First-principles data

reactant complex of the gas-phase reaction CoCp(CO) + cyclo[NHSiH2NHSiH2] → CoH(cyclo[NSiH2NHSiH2])Cp(CO), triplet; second reactant: a molecular model of a silazane ring of two Si; surface modeled: silicon nitride; ωB97X-D3(BJ); hydrogen–nitrogen distance for the bond that the reaction cleaves 1.01 Å; H-N MBO (bond broken on reaction) 0.93; d(Co–H) for the bond formed by the reaction 2.66 Å; Mayer bond order of the Co–H bond formed in the reaction 0.02; d(Co–N) for the bond formed by the reaction 2.19 Å; Mayer bond order of the Co–N bond formed in the reaction 0.27